According to r2SCAN+rVV10, AlSiCN in P3m1, #156 has a volume per atom of 10.6 Å³ per atom.

According to DFT-r2SCAN, rhenium trioxide (ReO₃) in Cmcm, #63 has a magnetic moment of 0.00 μB per atom.

According to r2SCAN+rVV10, Ho3Ru2Ge3 in Cmcm has a volume per atom of 19.4 Å³ per atom.

According to PBEsol, Reuss's bound at 300 K, skutterudite ThPt₄Ge₁₂ has a PBEsol Reuss bulk modulus K_R at 300 K of 120.2 GPa.